Simulation summary

C6H4Br2O2Se (Pc) by r2SCAN+rVV10 → theoretical energy band gap 3.20 eV
S (C2221) by DD-RSH-CAM → theoretical lowest direct bandgap 3.149 eV
In2O3 (Cmc21), -3% biaxial strain in the (001) plane by HSE06 → longest O–neighbour distance in the first coordination sphere 2.081 Å, strain along the (001) plane normal 1.688 %
Sc2Ru3Co (R-3m), +1% uniaxial strain along [0001] by HSE06 → D(E) averaged from about 0.2 eV below to about 0.2 eV above E_F 0.424 states/eV per atom, spin polarization around the Fermi energy -21.77 %, maximum local spin moment 1.863 μB
HfPtS2Se2 (Cm) by r2SCAN+rVV10 (remark: without LO-TO splitting) → highest optical phonon frequency at Γ 360 cm^-1
MnMo5 (Cmmm) by PBEsol (remark: not the ground state) → bulk modulus B_0 224 GPa
Mg2Hg3SeSTe3 (C2221) by TASK → hole effective mass (harmonic mean over directions) 0.744 m_e
NiGe3S4 (Pmmm), on the lattice of SnGe3S4 by MS2 → total magnetic moment per atom 0.24 μB/atom